First-principles data

Formula	Space group	Case	Method	Remark	Highest phonon wavenumber at q = 0 (without LO–TO splitting) [cm-1]
MgAl₂HfO₆	P4/mmm	at 6 GPa	PET-OMAD-S (machine-learned potential)	without LO-TO splitting	917
RbNiCl3	P63/mmc	-2% biaxial strain in the (0001) plane	GGA-PBEsol	without LO-TO splitting	298
InAlN₂	P3m1	-	GGA-PBEsol	without LO-TO splitting	707
InGaSSe	P6̄m2	-	PET-OMAD-S+D3(BJ) (machine-learned potential)	without LO-TO splitting	324